Computed values

Formula; System; Functional; Remark; Energy barrier for the surface reaction from the adsorbed initial state [eV]
Ru(C2H5)Cl3(ads) → RuCl3(ads) + C2H5(ads) on Ru(0001); -; RPBE//rev-vdW-DF2; further bonds break past the saddle; 0.80
H2_ad → 2 H_ad on Mo(110) with a preadsorbed H layer of 10.7 atoms nm⁻²; surface cell area 1.12 nm²; r2SCAN+rVV10//rev-vdW-DF2; "the same calculation in rev-vdW-DF2 missed its lab check on clean surfaces' barriers; it may split as it lands; the top lies below the separated reactants or products"; -0.04